Computed values

Electrons in Pd3Si (Pnma) was studied in r2SCAN + spin-orbit coupling (remark: The undoped crystal's own electrons and holes change the coefficient by 10 μV/K or more up to 10²¹ per cm³ at 300 K, up to 10²¹ at 600 K and up to 10²¹ at 900 K, and the second set's often at heavier doping and lower temperature too. Those values, of which some even have their sign reversed, hang on the overlap, and on giving electrons and holes the same relaxation time), where its absolute Seebeck coefficient S(T = 300 K) at doping level N = 1e+18 cm⁻³ equals -7 μV K⁻¹, its absolute Seebeck coefficient S(T = 300 K) at doping level N = 1e+19 cm⁻³ equals -7 μV K⁻¹, its absolute Seebeck coefficient S(T = 300 K) at doping level N = 1e+20 cm⁻³ equals -7 μV K⁻¹ and its absolute Seebeck coefficient S(T = 300 K) at doping level N = 1e+21 cm⁻³ equals -3 μV K⁻¹.

Within HSE06 + spin-orbit coupling, CB electrons in Ag3PS4 (silver thiophosphate) (P-43n) is found to have an absolute Seebeck coefficient S(T = 300 K) at doping level N = 1e+18 cm⁻³ of -310 μV K⁻¹, an absolute Seebeck coefficient S(T = 300 K) at doping level N = 1e+19 cm⁻³ of -133 μV K⁻¹ and an absolute Seebeck coefficient S(T = 300 K) at doping level N = 1e+20 cm⁻³ of -36 μV K⁻¹.

Holes in barium strontium oxide Ba3Sr4O7 (Immm) was studied in r2SCAN + spin-orbit coupling, where its absolute Seebeck coefficient S(T = 300 K) at doping level N = 1e+18 cm⁻³ equals 616 μV K⁻¹, its absolute Seebeck coefficient S(T = 300 K) at doping level N = 1e+19 cm⁻³ equals 419 μV K⁻¹, its absolute Seebeck coefficient S(T = 300 K) at doping level N = 1e+20 cm⁻³ equals 232 μV K⁻¹ and its absolute Seebeck coefficient S(T = 300 K) at doping level N = 1e+21 cm⁻³ equals 125 μV K⁻¹.

Holes in Cs2PdI2Cl4 (I4/mmm) was studied in r2SCAN + spin-orbit coupling (remark: The undoped crystal's own electrons and holes change the coefficient by 10 μV/K or more up to 10¹⁸ per cm³ at 600 K and up to 10¹⁹ at 900 K, and the second set's often at heavier doping and lower temperature too. Those values, of which some even have their sign reversed, hang on the gap, and on giving electrons and holes the same relaxation time. r2SCAN usually makes a gap too narrow. HSE06 gives these bands a gap of 1.30 eV), where its absolute Seebeck coefficient S(T = 300 K) at doping level N = 1e+18 cm⁻³ equals 546 μV K⁻¹, its absolute Seebeck coefficient S(T = 300 K) at doping level N = 1e+19 cm⁻³ equals 351 μV K⁻¹, its absolute Seebeck coefficient S(T = 300 K) at doping level N = 1e+20 cm⁻³ equals 178 μV K⁻¹ and its absolute Seebeck coefficient S(T = 300 K) at doping level N = 1e+21 cm⁻³ equals 68 μV K⁻¹.

CB electrons in barium scandium sulfide BaSc2S4 (Pnma) was studied in HSE06 + spin-orbit coupling, where its absolute Seebeck coefficient S(T = 300 K) at doping level N = 1e+18 cm⁻³ equals -436 μV K⁻¹, its absolute Seebeck coefficient S(T = 300 K) at doping level N = 1e+19 cm⁻³ equals -243 μV K⁻¹, its absolute Seebeck coefficient S(T = 300 K) at doping level N = 1e+20 cm⁻³ equals -86 μV K⁻¹ and its absolute Seebeck coefficient S(T = 300 K) at doping level N = 1e+21 cm⁻³ equals -17 μV K⁻¹.

Holes in SrCrO4 (strontium chromate) (P21/c) was studied in HSE06 + spin-orbit coupling (remark: The holes are so heavy that they may hop rather than move in bands, which the calculation assumes), where its absolute Seebeck coefficient S(T = 300 K) at doping level N = 1e+18 cm⁻³ equals 706 μV K⁻¹, its absolute Seebeck coefficient S(T = 300 K) at doping level N = 1e+19 cm⁻³ equals 508 μV K⁻¹, its absolute Seebeck coefficient S(T = 300 K) at doping level N = 1e+20 cm⁻³ equals 314 μV K⁻¹ and its absolute Seebeck coefficient S(T = 300 K) at doping level N = 1e+21 cm⁻³ equals 141 μV K⁻¹.

Electrons in Ba6TeSe3S2 (C2/m) was studied in HSE06 + spin-orbit coupling, where its absolute Seebeck coefficient S(T = 300 K) at doping level N = 1e+18 cm⁻³ equals -492 μV K⁻¹, its absolute Seebeck coefficient S(T = 300 K) at doping level N = 1e+19 cm⁻³ equals -297 μV K⁻¹, its absolute Seebeck coefficient S(T = 300 K) at doping level N = 1e+20 cm⁻³ equals -124 μV K⁻¹ and its absolute Seebeck coefficient S(T = 300 K) at doping level N = 1e+21 cm⁻³ equals -29 μV K⁻¹.

Holes in Ba2VO2F5 (P-1) was studied in HSE06 + spin-orbit coupling (remark: The holes are so heavy that they may hop rather than move in bands, which the calculation assumes), where its absolute Seebeck coefficient S(T = 300 K) at doping level N = 1e+18 cm⁻³ equals 747 μV K⁻¹, its absolute Seebeck coefficient S(T = 300 K) at doping level N = 1e+19 cm⁻³ equals 549 μV K⁻¹, its absolute Seebeck coefficient S(T = 300 K) at doping level N = 1e+20 cm⁻³ equals 349 μV K⁻¹ and its absolute Seebeck coefficient S(T = 300 K) at doping level N = 1e+21 cm⁻³ equals 142 μV K⁻¹.

CB electrons in Bi2OS2 (Cmc21) was studied in HSE06 + spin-orbit coupling, where its absolute Seebeck coefficient S(T = 300 K) at doping level N = 1e+18 cm⁻³ equals -364 μV K⁻¹, its absolute Seebeck coefficient S(T = 300 K) at doping level N = 1e+19 cm⁻³ equals -180 μV K⁻¹, its absolute Seebeck coefficient S(T = 300 K) at doping level N = 1e+20 cm⁻³ equals -54 μV K⁻¹ and its absolute Seebeck coefficient S(T = 300 K) at doping level N = 1e+21 cm⁻³ equals -38 μV K⁻¹.

Within r2SCAN + spin-orbit coupling, holes in scandium tin niobium oxide ScSnNbO6 (P42nm) is found to have an absolute Seebeck coefficient S(T = 300 K) at doping level N = 1e+18 cm⁻³ of 573 μV K⁻¹, an absolute Seebeck coefficient S(T = 300 K) at doping level N = 1e+19 cm⁻³ of 375 μV K⁻¹, an absolute Seebeck coefficient S(T = 300 K) at doping level N = 1e+20 cm⁻³ of 188 μV K⁻¹ and an absolute Seebeck coefficient S(T = 300 K) at doping level N = 1e+21 cm⁻³ of 52 μV K⁻¹.

Holes in AgVF6 (C2/m) was studied in HSE06 + spin-orbit coupling, where its absolute Seebeck coefficient S(T = 300 K) at doping level N = 1e+18 cm⁻³ equals 688 μV K⁻¹, its absolute Seebeck coefficient S(T = 300 K) at doping level N = 1e+19 cm⁻³ equals 490 μV K⁻¹, its absolute Seebeck coefficient S(T = 300 K) at doping level N = 1e+20 cm⁻³ equals 296 μV K⁻¹ and its absolute Seebeck coefficient S(T = 300 K) at doping level N = 1e+21 cm⁻³ equals 130 μV K⁻¹.

Within HSE06 + spin-orbit coupling, CB electrons in magnesium titanium oxide Mg3Ti2O7 (Cmc21) is found to have an absolute Seebeck coefficient S(T = 300 K) at doping level N = 1e+18 cm⁻³ of -665 μV K⁻¹, an absolute Seebeck coefficient S(T = 300 K) at doping level N = 1e+19 cm⁻³ of -467 μV K⁻¹, an absolute Seebeck coefficient S(T = 300 K) at doping level N = 1e+20 cm⁻³ of -275 μV K⁻¹ and an absolute Seebeck coefficient S(T = 300 K) at doping level N = 1e+21 cm⁻³ of -124 μV K⁻¹.